Simulation summary

| crystal | symmetry | method | ρλ along the worst axis [×10⁻¹⁶ Ω m²] |
|---|---|---|---|
| Au5Sb | C2/m | DFT (r2SCAN) | 15.2 |
| V5Ru6Si | P2/m | DFT (r2SCAN) | 29.7 |
| TiPd5Au4 | C2/m | DFT (r2SCAN) | 22.4 |
| BaFeRuO6 | P312 | r2SCAN+U | 974 |